Task: estimate the r²SCAN+rVV10 result for the etch step (*O)2SiF2 + CH3F(g) → (*O)SiF3 + *OCH3 (CH3F breaking the Si-O back bond) on α-quartz SiO2(0001) with 9.7 F per nm² (1.44 nm² cell) (remark: charges from the smooth valence density).
Answer: transition-state Bader charge summed over all atoms of the incoming gas -0.10 e and combined Bader charge of the atoms originally in the gas phase, with the products still adsorbed -0.22 e